First-principles data

Crystal & Space group & Method & Bulk modulus [GPa] \\
\hline
CaMg2NBi & P4/mmm, no. 123 & DFT-PBEsol & 70 \\
MgTi2Pt2 & Immm, no. 71 & PET-OMat-S (machine-learned potential) & 143 \\